Simulation summary

rev-vdW-DF2 predicts that solid-state Ga(C$_7$H$_{13}$N)(N$_3$)H$_2$ whose C$_7$H$_{13}$N unit is written C$_1$CN$_2$CCC$_1$CC$_2$ in SMILES (molecular solid, space group P21/c, 8 f.u. per primitive cell, ordered approximation to the disordered crystal) has a Ga-N bond length (avg.) of 2.025 angstrom, a smallest intermolecular N–H separation of 2.52 angstrom, a nearest H–H distance between neighbouring molecules of 2.15 angstrom, a smallest intermolecular N–C separation of 3.28 angstrom and a smallest intermolecular Ga–N separation of 3.03 angstrom.
rev-vdW-DF2 predicts that solid Ga2(C7H17N2)2H4 (C7H17N2 has SMILES CN(C)CC(C)(C)C[NH-]) (molecular crystal, space group P21/c, 2 formula units per primitive cell) has a Ga-N bond length (avg.) of 2.015 angstrom, a nearest H–H distance between neighbouring molecules of 2.23 angstrom, a smallest intermolecular C–H separation of 3.06 angstrom, a nearest C–C distance between neighbouring molecules of 3.79 angstrom and a nearest Ga–Ga distance between neighbouring molecules of 3.93 angstrom.
rev-vdW-DF2 predicts that solid Ga(C9H15N2)(Me)2 (C9H15N2 has SMILES CC(C)(C)NCc1ccc[n-]1) (hypothetical molecular crystal isostructural with its aluminum counterpart, space group P21/c, 4 formula units per primitive cell) has a Ga-N bond length (avg.) of 2.044 angstrom, a Ga-C bond length (avg.) of 1.977 angstrom, a smallest intermolecular C–H separation of 2.31 angstrom, a smallest intermolecular N–H separation of 2.70 angstrom, a nearest H–H distance between neighbouring molecules of 2.31 angstrom and a smallest intermolecular Ga–C separation of 4.16 angstrom.